Computed values

According to r2SCAN, the Ge_Au defect in CuAuO2 [I4122] (1-in-8 replacement) has a mean distance from the doped site to its 4 nearest neighbours of 1.783 Å and a change in volume per atom of -0.552 %.

According to r2SCAN+D3(BJ), an ilmenite-type zinc metagermanate(10-11) slab [R-3] (4.1-Å-thick slab) has an ionization energy of 6.76 eV.

According to HSE12s, a two-dimensional crystal of WMoS2Se2 (remark: doubtful) has an electron affinity of 3.58 eV.

According to PBEsol, the (110) facet of magnesium cyanamide (MgCN2) [I-42d] (15.8-Å-thick slab) (remark: doubtful: the cells may differ in a second way, such as a distortion that only some of them made, so their differences needn't come from the stated change) has an ionization energy of 6.35 eV.

At the LAK level, the Va_Se^0 defect (site 1 of 2) in InBiSe2 [R3m] (28-atom supercell, elemental reference states) (remark: doubtful: it includes the strain energy of another functional's geometry) shows a defect formation energy of 1.63 eV.

According to rev-vdW-DF2, Nb2W2SeTe7 [P3m1] has a density of states within about 0.4 eV of the Fermi level of 0.529 states/eV per atom.

At the LDA level, a BaScAuTe3(110) slab [Cmcm] (8.3-Å-thick slab) shows an ionization energy of 4.56 eV.

According to SCAN+rVV10, an In2GaP2As(010) slab [Cm] (10.2-Å-thick slab) (remark: doubtful: it includes the strain energy of another functional's geometry) has a surface energy of 0.77 J/m2.

According to HSE06, NaBa2Ta3O9 [P-3m1] has a density of states within about 0.4 eV of the Fermi level of 0.170 states/eV per atom.

At the AM05 level, a CoNiCu3(11-20) slab [R3m] (6.2-Å-thick slab) shows a net moment of 0.41 μB/atom.

According to r2SCAN+SOC, the Cu_Pd defect in LuPd2Si2 [I4/mmm] (1-in-10 replacement) has a density of states within about 0.4 eV of the Fermi level of 0.425 states/eV per atom.

According to PBEsol, the (100) surface of YCoSb2 [P4/nmm] (8.5 Å film) has a surface energy of 1.06 J/m2.

According to MS-B86bl, an InTeS(110) slab [P21/c] (8.4-Å-thick slab) has a work function of 4.94 eV.

At the PBEsol level, La4Ni3CO7 [Immm] (two solute atoms far from each other) shows a density of states within about 0.4 eV of the Fermi level of 0.432 states/eV per atom, a spin polarisation near the Fermi level of -4.22 % and a largest spin moment on one atom of 0.148 μB.

At the HSE06 level, Pt substituting for Si in MgSiO3 post-perovskite [Cmcm] (1 in 6) shows a lattice constant a of 2.741 Å, a lattice constant b of 9.159 Å, a lattice constant c of 6.739 Å, a mean distance from the doped site to its 6 nearest neighbours of 1.980 Å and a change in volume per atom of 4.686 %.

At the SevenNet-0 (machine-learned potential) level, the S_O defect (5-fold site) in Ba2YZrO6 [C2/m] (1-in-18 replacement) shows a substitution energy of 2.38 eV.

According to MS0, the Mo_Sn^0 defect (site 1 of 2) in NbMoSn2S8 [Pmm2] (simulation box of 24 atoms) has a density of states within about 0.4 eV of the Fermi level of 0.416 states/eV per atom.

At the r2SCAN+SOC level, Pt3Cu2 [P-3m1] shows a density of states within about 0.4 eV of the Fermi level of 0.737 states/eV per atom.

At the PBEsol level, the Ni_Mg defect in CaIrO3-type magnesium metagermanate (1-in-6 replacement) shows a net spin moment of the cell of 2 μB and a largest spin moment on one atom of 1.507 μB.

According to r2SCAN, a SrRh2Ga2(010) slab [Fddd] (5.2-Å-thick slab) has a work function of 3.91 eV.

According to SevenNet-0 (machine-learned potential), a Li2NbVSe4(11-20) slab [P-6m2] (6.8-Å-thick slab) has a surface energy of 0.61 J/m2.

At the TM level, the Sb_Bi defect in CaScBi2 [R-3m] (1-in-14 replacement) shows a density of states within about 0.4 eV of the Fermi level of 0.587 states/eV per atom.

According to r2SCAN+D3(BJ)-ATM, the (110) surface of GaAlNP [Pmc21] (6.1 Å film) has an ionization energy of 5.89 eV.

At the PET-OMAD-S+D3(BJ) (machine-learned potential) level, ordered Ga0.5Al0.5P [C2/m] shows a volume of 19.9 Å³/atom.